PBEsol predicts that caesium silver antimony iodide in P4/mmm, no. 123 has a mean atomic volume of 42.0 Å³/atom.